r²SCAN predicts that TiNiPdAu [I-4m2] has a cell volume per atom of 14.4 Å^3/atom.